Within HSE06//r2SCAN+rVV10, the reaction 1/2 N2(g) → N(surface) on initially bare Si(100), with buckled dimers (p(2×2)), after adsorbing 6.8 N per nm² (1.18 nm² cell) (remark: r2SCAN+rVV10 missed its lab check on metals; a rebuilt layer, which a real surface needn't reach) is found to have a mean differential reaction energy over the range from zero to this coverage of -1.21 eV and a mean differential reaction energy over the coverage step from 3.4 per nm² to this coverage of -1.20 eV.
Within r2SCAN+rVV10, the reaction O(g) → O(surface) on initially clean Nb(110) after adsorption of 9.8 O atoms per nm² (surface area of 0.92 nm² per cell) (remark: this method missed its lab check) is found to have a mean differential reaction energy over the range from zero to this coverage of -7.82 eV.
Within r2SCAN+rVV10, the reaction 1/2 Br2(g) → Br(surface) on initially clean Al(100) after adsorption of 3.1 Br atoms per nm² (surface area of 1.27 nm² per cell) (remark: this method missed its lab check; a rebuilt layer, which a real surface needn't reach) is found to have a mean differential reaction energy over the range from zero to this coverage of -2.04 eV and a mean differential reaction energy over the coverage step from 0.8 per nm² to this coverage of -2.10 eV.
The reaction 1/2 H2(g) → H(surface) on initially clean Mo(100) after adsorption of 10.1 H atoms per nm² (surface area of 0.79 nm² per cell) was studied in RPBE//r2SCAN+rVV10 (remark: r2SCAN+rVV10 missed its lab check; r2SCAN+rVV10's magnetism here may be an artefact), where its mean differential reaction energy over the range from zero to this coverage equals -0.49 eV and its mean differential reaction energy over the coverage step from 7.6 per nm² to this coverage equals -0.41 eV.
The reaction OH(surface) + 1/2 Br2(g) → Br(surface) + 1/2 O2(g) + 1/2 H2(g) on tetragonal SrTiO3(001), SrO-ended, hydroxylated and restructured, bearing OH bridged between two Sr as well as lattice OH, with 1.7 OH nm⁻² replaced by Br (surface area of 1.21 nm² per cell) was studied in rev-vdW-DF2//r2SCAN+rVV10 (remark: not checked against measurements), where its mean differential reaction energy over the range from zero to this coverage equals 0.90 eV.
Within r2SCAN+rVV10, the reaction O(surface) + F2(g) → 2 F(surface) + 1/2 O2(g) on GeO2(110) (rutile, fluorinated, 5.6 terminal + 5.6 bridging F per nm²) after 1:2 replacement of O by F at 0.9 O sites per nm² (surface area of 1.07 nm² per cell) (remark: not checked against measurements; a rebuilt layer, which a real surface needn't reach; sensitive to the slab's thickness) is found to have a mean differential reaction energy over the range from zero to this coverage of -3.10 eV.
Within r2SCAN+rVV10, the reaction HF(g) → F(surface) + 1/2 H2(g) on (11-20) face of 4H-SiC, initially bare, after uptake of 18.6 F per square nanometre (surface area of 1.07 nm² per cell) (remark: this method missed its lab check on metals; a rebuilt layer, which a real surface needn't reach) is found to have a mean differential reaction energy over the range from zero to this coverage of -1.44 eV.
The reaction HF(g) → F(surface) + 1/2 H2(g) on ZrN(100) surface carrying 7.2 adsorbed fluorine atoms per nm², with no adsorbates beforehand (surface area of 0.84 nm² per cell) was studied in rev-vdW-DF2//r2SCAN+rVV10 (remark: not checked against measurements), where its mean differential reaction energy over the range from zero to this coverage equals -1.94 eV.
The reaction O(g) → O(surface) on Ge(110), with one H on each top Ge atom, after adsorbing 0.7 O per nm² (1.36 nm² cell) was studied in HSE06//r2SCAN+rVV10 (remark: r2SCAN+rVV10 missed its lab check on metals), where its mean differential reaction energy over the range from zero to this coverage equals -5.17 eV.
Within rev-vdW-DF2//r2SCAN+rVV10, the reaction O(surface) + 2 HCl(g) → 2 Cl(surface) + H2O(g) on Cl-substituted hexagonal La2O3(0001), initially bare, with 3.3 O per nm² each swapped for 2 Cl (surface area of 1.20 nm² per cell) (remark: not checked against measurements; a rebuilt layer, which a real surface needn't reach) is found to have a mean differential reaction energy over the range from zero to this coverage of -2.79 eV and a mean differential reaction energy over the coverage step from 1.7 per nm² to this coverage of -3.23 eV.
The reaction 1/2 F2(g) → F(surface) on initially bare GaAs(110), after adsorbing 3.0 F per nm² (1.35 nm² cell) was studied in RPBE//r2SCAN+rVV10 (remark: r2SCAN+rVV10 missed its lab check on metals; a rebuilt layer, which a real surface needn't reach), where its mean differential reaction energy over the range from zero to this coverage equals -3.23 eV and its mean differential reaction energy over the coverage step from 1.5 per nm² to this coverage equals -3.60 eV.
Within rev-vdW-DF2//r2SCAN+rVV10, the reaction HF(g) → HF(surface, split or whole) on fluorinated anatase TiO2(101), with 5.2 terminal F and 5.2 bridging F per nm², after adsorbing 0.9 HF per nm² (surface area of 1.16 nm² per cell) (remark: not checked against measurements) is found to have a mean differential reaction energy over the range from zero to this coverage of -0.15 eV.
Within HSE06//r2SCAN+rVV10, the reaction O(surface) + 2 HF(g) → 2 F(surface) + H2O(g) on initially bare m-WO3(001) at an oxygen replacement density of 0.9 nm⁻², with 2 F taking the place of each O (surface area of 1.08 nm² per cell) (remark: not checked against measurements) is found to have a mean differential reaction energy over the range from zero to this coverage of -0.61 eV.
The reaction 1/2 N2(g) → N(surface) on initially bare Ir(100), after adsorbing 10.2 N per nm² (1.18 nm² cell) was studied in r2SCAN+rVV10 (remark: this method missed its lab check; a rebuilt layer, which a real surface needn't reach), where its mean differential reaction energy over the range from zero to this coverage equals 0.02 eV and its mean differential reaction energy over the coverage step from 6.8 per nm² to this coverage equals 0.60 eV.
Within rev-vdW-DF2//r2SCAN+rVV10, the reaction HF(g) → F(surface) + 1/2 H2(g) on initially clean W(100) after adsorption of 15.0 F atoms per nm² (surface area of 0.80 nm² per cell) (remark: r2SCAN+rVV10 missed its lab check; r2SCAN+rVV10's magnetism here may be an artefact) is found to have a mean differential reaction energy over the range from zero to this coverage of -1.47 eV.
The reaction O(surface) + F2(g) → 2 F(surface) + 1/2 O2(g) on initially pristine α-Al2O3(1-102) after substitution of 2 F for each of 8.2 O atoms per nm² (surface area of 1.22 nm² per cell) was studied in r2SCAN+rVV10 (remark: not checked against measurements; a rebuilt layer, which a real surface needn't reach), where its mean differential reaction energy over the range from zero to this coverage equals -5.37 eV.
Within rev-vdW-DF2//r2SCAN+rVV10, the reaction Br(g) → Br(surface) on rearranged form of bare C54-TiSi2(001), after adsorbing 5.1 Br per nm² (1.57 nm² cell) (remark: not checked against measurements; a rebuilt layer, which a real surface needn't reach) is found to have a mean differential reaction energy over the range from zero to this coverage of -3.63 eV.
The reaction HCl(g) → HCl(surface, split or whole) on previously adsorbate-free (111) face of Cu2O loaded with 2.4 HCl per square nanometer (surface area of 1.24 nm² per cell) was studied in r2SCAN+rVV10 (remark: not checked against measurements; a rebuilt layer, which a real surface needn't reach), where its mean differential reaction energy over the range from zero to this coverage equals -2.06 eV and its mean differential reaction energy over the coverage step from 0.8 per nm² to this coverage equals -1.97 eV.
The reaction 1/2 Br2(g) → Br(surface) on initially clean Rh(111) after adsorption of 8.0 Br atoms per nm² (surface area of 0.75 nm² per cell) was studied in rev-vdW-DF2//r2SCAN+rVV10 (remark: r2SCAN+rVV10 missed its lab check; r2SCAN+rVV10's magnetism here may be an artefact), where its mean differential reaction energy over the range from zero to this coverage equals -1.62 eV and its mean differential reaction energy over the coverage step from 5.4 per nm² to this coverage equals -0.68 eV.
Within rev-vdW-DF2//r2SCAN+rVV10, the reaction Cl(g) → Cl(surface) on initially bare Ru(10-10), after adsorbing 6.5 Cl per nm² (0.92 nm² cell) (remark: r2SCAN+rVV10 missed its lab check; r2SCAN+rVV10's magnetism here may be an artefact) is found to have a mean differential reaction energy over the range from zero to this coverage of -3.87 eV.
Within rev-vdW-DF2//r2SCAN+rVV10, the reaction NH2(surface) + 1/2 Br2(g) → Br(surface) + 1/2 N2(g) + H2(g) on GaN(10-10) passivated by one NH2 on each outermost Ga and one H on each outermost N, after replacing 6.1 NH2 per nm² by Br (surface area of 0.99 nm² per cell) (remark: not checked against measurements) is found to have a mean differential reaction energy over the range from zero to this coverage of -0.42 eV.
The reaction Cl(g) → Cl(surface) on initially bare CoSi2(111), ending in a Si-Co-Si trilayer, after adsorbing 3.6 Cl per nm² (1.10 nm² cell) was studied in r2SCAN+rVV10 (remark: not checked against measurements), where its mean differential reaction energy over the range from zero to this coverage equals -3.55 eV.
The reaction O(surface) + 1/2 S2(g) → S(surface) + 1/2 O2(g) on initially bare rutile SnO2(110), after replacing 7.0 O per nm² by S (surface area of 1.29 nm² per cell) was studied in rev-vdW-DF2//r2SCAN+rVV10 (remark: not checked against measurements; sensitive to the slab's thickness), where its mean differential reaction energy over the range from zero to this coverage equals 1.21 eV.
Within r2SCAN+rVV10, the reaction H(g) → H(surface) on initially bare cubic TaN(100), after adsorbing 1.3 H per nm² (0.77 nm² cell) (remark: not checked against measurements; the starting surface has a lower form) is found to have a mean differential reaction energy over the range from zero to this coverage of -2.81 eV.
The reaction OH(surface) + 1/2 Br2(g) → Br(surface) + 1/2 O2(g) + 1/2 H2(g) on AlN(10-10) passivated by one OH on each outermost Al and one H on each outermost N, after replacing 2.2 OH per nm² by Br (surface area of 0.93 nm² per cell) was studied in r2SCAN+rVV10 (remark: not checked against measurements; the starting surface has a lower form), where its mean differential reaction energy over the range from zero to this coverage equals 1.82 eV.
Within rev-vdW-DF2//r2SCAN+rVV10, the reaction OH(surface) + HCl(g) → Cl(surface) + H2O(g) on α-quartz SiO2(0001) with 9.7 geminal silanols per nm², following Cl-for-OH substitution at 9.7 per nm² (surface area of 1.44 nm² per cell) (remark: not checked against measurements; a rebuilt layer, which a real surface needn't reach) is found to have a mean differential reaction energy over the range from zero to this coverage of 0.44 eV and a mean differential reaction energy over the coverage step from 6.3 per nm² to this coverage of 0.47 eV.
The reaction NH2(surface) + 1/2 F2(g) → F(surface) + 1/2 N2(g) + H2(g) on β-Si3N4(10-10) with surface densities of 4.5 nm⁻² NH2 and 4.5 nm⁻² NH, following replacement of 4.5 nm⁻² NH2 with F (surface area of 1.32 nm² per cell) was studied in RPBE//r2SCAN+rVV10 (remark: not checked against measurements), where its mean differential reaction energy over the range from zero to this coverage equals -2.98 eV.
Within rev-vdW-DF2//r2SCAN+rVV10, the reaction NH3(g) → N(surface) + 3/2 H2(g) on initially clean NiSi(010) (Pnma setting, b the shortest axis) after adsorption of 3.5 N/nm² (surface area of 1.13 nm² per cell) (remark: not checked against measurements; a rebuilt layer, which a real surface needn't reach; the starting surface has a lower form) is found to have a mean differential reaction energy over the range from zero to this coverage of -0.19 eV.
The reaction Br(g) → Br(surface) on InP(110) surface carrying 12.2 adsorbed bromine atoms per nm², with no adsorbates beforehand (surface area of 1.47 nm² per cell) was studied in RPBE//r2SCAN+rVV10 (remark: r2SCAN+rVV10 missed its lab check on metals; a rebuilt layer, which a real surface needn't reach), where its mean differential reaction energy over the range from zero to this coverage equals -2.08 eV.
Within RPBE//r2SCAN+rVV10, the reaction HCl(g) → Cl(surface) + 1/2 H2(g) on initially bare Pd(100), after adsorbing 3.3 Cl per nm² (1.21 nm² cell) (remark: r2SCAN+rVV10 missed its lab check; its electronic state is in doubt; r2SCAN+rVV10's magnetism here may be an artefact) is found to have a mean differential reaction energy over the range from zero to this coverage of -0.60 eV.
The reaction HCl(g) → Cl(surface) + 1/2 H2(g) on initially clean Ta(110) after adsorption of 9.8 Cl atoms per nm² (surface area of 0.92 nm² per cell) was studied in r2SCAN+rVV10 (remark: this method missed its lab check), where its mean differential reaction energy over the range from zero to this coverage equals -2.44 eV.